{"formula": "the aqueous cleavage of the Hf-O bond of Hf(OH)3-OTi(OH)3 (a cluster model of doped or mixed HfO2) by H3PO4", "case": "3 further explicit waters, etchant at 1 mol/L, a path on which the metal first binds the new group", "xc": "ωB97M-V/SMD//B3LYP-D4", "remark": "this method missed its lab check; includes the metal's uptake of water; the metal may hold too few waters; forms with a further bridge, which can be much lower, were left out", "Gibbs energy of the reactant complex relative to the separated reactants (25 °C) [kJ/mol]": -79.1, "Gibbs energy of the first transition state relative to the separated reactants (Hf-O forms, 25 °C) [kJ/mol]": -27.6, "Gibbs energy of the first intermediate relative to the separated reactants (with the bond whole and a new group other than water on the metal, 25 °C) [kJ/mol]": -107.3, "Gibbs energy of the second transition state relative to the separated reactants (2 H transfers, 25 °C) [kJ/mol]": -46.9, "Gibbs energy of the second intermediate relative to the separated reactants (with the bond whole and a new group other than water on the metal, 25 °C) [kJ/mol]": -81.9, "Gibbs energy of the third transition state relative to the separated reactants (Hf-O breaks, 25 °C) [kJ/mol]": -21.4}
{"formula": "amorphous Al2O3 film surface with an areal OH density of 7.2/nm²", "case": "inhibitor layer of N,N-dimethylaniline (bound by PhNMe2 → PhNMe2*), supercell area of 1.11 nm²", "xc": "rev-vdW-DF2//r²SCAN+rVV10", "remark": "r2SCAN+rVV10 missed its lab check on layers' densities and losses; another form might fill its gaps; one patch of a glass that a learned potential made; the slab has a lower form; this layer may not form", "saturation coverage (until sites run out or further molecules gain over 0.5 eV less than the first) [molecules per nm²]": 0.9}